First-principles data

[GGA-PBEsol] trigonal TiOTe (space group P3m1) (remark: doubtful): electronic density of states near the Fermi level (within about 0.4 eV) = 0.567 states/eV per atom
[GGA-PBE] CoNiSi2As2 (space group R3m): electronic density of states near the Fermi level (within about 0.4 eV) = 0.460 states/eV per atom
[r²SCAN] tetragonal PbSiGe2 (space group P-4m2), neutral O interstitial, supercell size: 32 atoms: electronic density of states near the Fermi level (within about 0.4 eV) = 0.068 states/eV per atom
[r²SCAN] tetragonal Ta-Ru-Al compound TaRu2Al (space group P4/mmm), Sn dopant on an Al site, 1/8 substitution (remark: doubtful): electronic density of states near the Fermi level (within about 0.4 eV) = 0.315 states/eV per atom
[GGA-PBE] monoclinic iridium platinum nickel silicide (Ir2PtNiSi4) (space group Pm): electronic density of states near the Fermi level (within about 0.4 eV) = 0.240 states/eV per atom
[optB88-vdW] trigonal scandium vanadium nitride (Sc2VN3) (space group P-3m1), Hf dopant on a vanadium site, 1/4 substitution: electronic density of states near the Fermi level (within about 0.4 eV) = 0.335 states/eV per atom
[GGA-PBEsol] monoclinic palladium nickel silicide (PdNiSi) (space group Cm), As dopant on a Si site (next to 4 Ni and 5 Pd), 1/9 substitution: electronic density of states near the Fermi level (within about 0.4 eV) = 0.226 states/eV per atom
[GGA-PBEsol] orthorhombic Zr-Mn-Ga compound Zr3Mn2Ga6 (space group Pmmn), Ge dopant on a Ga site (9-fold site), 8.33% Ge substitution: electronic density of states near the Fermi level (within about 0.4 eV) = 0.510 states/eV per atom, spin polarisation of the electronic states near the Fermi level = 5.30 %, M_tot per cell = 6.986 μ_B, largest single-site spin moment (m_max) = 2.021 μ_B
[GGA-PBE] hexagonal Rh-Pt-Cu compound RhPtCu6 (space group P-6m2), neutral Cu vacancy (site 2 of 2), supercell size: 24 atoms: electronic density of states near the Fermi level (within about 0.4 eV) = 0.619 states/eV per atom
[SCAN] NbMoAl10 (space group R-3): electronic density of states near the Fermi level (within about 0.4 eV) = 0.210 states/eV per atom
[GGA-PBEsol] trigonal NbSiC2 (space group P3m1), Ga dopant on a Si site (site 2 of 4), 25% Ga substitution (remark: doubtful: the average over energy may be far from the value at the Fermi level itself, and can even change the other way): electronic density of states near the Fermi level (within about 0.4 eV) = 0.240 states/eV per atom
[PBE+D3(BJ)] tetragonal Ba-Al compound BaAl4 (space group I4/mmm), neutral Al vacancy (4-fold site), supercell size: 45 atoms: electronic density of states near the Fermi level (within about 0.4 eV) = 0.285 states/eV per atom
[GGA-PBEsol] Mo6RuNi (space group Pm-3): electronic density of states near the Fermi level (within about 0.4 eV) = 1.111 states/eV per atom
[LDA] MoN (space group P3m1), neutral N interstitial, 36-atom cell: electronic density of states near the Fermi level (within about 0.4 eV) = 0.498 states/eV per atom
[PW91] La3Sn (space group Pm-3m), Bi substituting for Sn, 1 in 8: electronic density of states near the Fermi level (within about 0.4 eV) = 1.239 states/eV per atom
[vdW-DF-C09] L10 MnGa, neutral Ga-on-Mn antisite, supercell size: 32 atoms: electronic density of states near the Fermi level (within about 0.4 eV) = 0.539 states/eV per atom, spin polarisation of the electronic states near the Fermi level = -29.13 %, M_tot per cell = 34.95 μ_B, largest single-site spin moment (m_max) = 2.603 μ_B
[GGA-PBE] tetragonal Fe-Ni compound FeNi2 (space group I4/mmm), Co dopant on a Fe site, 20% Co substitution: electronic density of states near the Fermi level (within about 0.4 eV) = 0.941 states/eV per atom, spin polarisation of the electronic states near the Fermi level = -52.78 %, M_tot per cell = 18.35 μ_B, largest single-site spin moment (m_max) = 2.682 μ_B
[GGA-PBEsol] orthorhombic tantalum titanium silicide (TaTi3Si4) (space group Pmmm), Zr dopant on a Ti site (site 2 of 3), 8.33% Zr substitution: electronic density of states near the Fermi level (within about 0.4 eV) = 0.586 states/eV per atom
[GGA-PBEsol] monoclinic Ti-Nb-Al compound TiNbAl6 (space group C2/m): electronic density of states near the Fermi level (within about 0.4 eV) = 0.322 states/eV per atom
[MS2] Ca2N (space group R-3m), C substituting for N, 25% C: electronic density of states near the Fermi level (within about 0.4 eV) = 0.386 states/eV per atom
[GGA-PBE] cubic zirconium cobalt germanide (Zr4Co7Ge6) (space group Im-3m), Hf dopant on a Zr site, 12.5% Hf substitution: electronic density of states near the Fermi level (within about 0.4 eV) = 0.526 states/eV per atom
[GGA-PBEsol] trigonal Sn6C5Ge (space group P3m1), Ga dopant on a Sn site (site 2 of 6), 1/18 substitution: electronic density of states near the Fermi level (within about 0.4 eV) = 0.104 states/eV per atom
[LAK] hexagonal niobium aluminum carbide (Nb3AlC2) (space group P63/mmc), Ga dopant on an Al site, 25% Ga substitution: electronic density of states near the Fermi level (within about 0.4 eV) = 0.279 states/eV per atom
[GGA-PBE] tetragonal tungsten iridium oxide (WIrO6) (space group P4/mmm), neutral W vacancy, supercell size: 32 atoms: electronic density of states near the Fermi level (within about 0.4 eV) = 0.504 states/eV per atom
[r²SCAN] orthorhombic Ti-Cu-Al compound Ti2CuAl (space group Pmmm): electronic density of states near the Fermi level (within about 0.4 eV) = 0.863 states/eV per atom
[GGA-PBEsol] D022 NbAl3, Ta dopant on a Nb site, 1/9 substitution: electronic density of states near the Fermi level (within about 0.4 eV) = 0.153 states/eV per atom
[GGA-PBE] tetragonal V-Fe-Pd compound V2FePd (space group P4/mmm), neutral vanadium-on-Fe antisite, supercell size: 32 atoms: electronic density of states near the Fermi level (within about 0.4 eV) = 1.140 states/eV per atom
[r²SCAN] Co2NiSi6 (space group C2/m), Zn substituting for Ni, 1 in 4: electronic density of states near the Fermi level (within about 0.4 eV) = 0.184 states/eV per atom
[GGA-PBE] epsilon-FeSi-type NiSi: electronic density of states near the Fermi level (within about 0.4 eV) = 0.354 states/eV per atom
[r²SCAN] trigonal tin germanide (SnGe) (space group P3m1): electronic density of states near the Fermi level (within about 0.4 eV) = 0.123 states/eV per atom
[vdW-DF-cx] hexagonal NbMoS2Se2 (space group P-6m2), neutral Mo vacancy, supercell size: 24 atoms: electronic density of states near the Fermi level (within about 0.4 eV) = 0.695 states/eV per atom
[r²SCAN] cubic Ca3SiN (space group Pm-3m): electronic density of states near the Fermi level (within about 0.4 eV) = 0.661 states/eV per atom, polycrystalline shear modulus in the Voigt-Reuss-Hill approximation = 42.12 GPa, VRH Young's modulus = 103.1 GPa, stiffness matrix element C11 = 111.2 GPa, stiffness matrix element C12 = 37.70 GPa, stiffness matrix element C44 = 46.14 GPa